Simulation summary

r2SCAN+rVV10 run on initially clean amorphous HfO2 with 7.5 O atoms per nm² each replaced by 2 F, in-plane supercell area: 1.20 nm2 (remark: a rebuilt layer, which a real surface needn't reach; one patch of a glass that a learned potential made; the slab may be too thin) finished: mean net atomic charge (Bader) of added F with 2 Hf neighbors = -0.75 e, average F–Hf distance for added F with 2 bonded Hf neighbours = 2.093 angstrom
r2SCAN+rVV10 run on Si(110) terminated with 1 ML H (one per top Si atom) and loaded with 3.2 HCl/nm², in-plane supercell area: 1.25 nm2 (remark: a rebuilt layer, which a real surface needn't reach) finished: mean net atomic charge (Bader) of added H with 1 Si neighbors = -0.66 e, average H–Si distance for added H with 1 bonded Si neighbours = 1.481 angstrom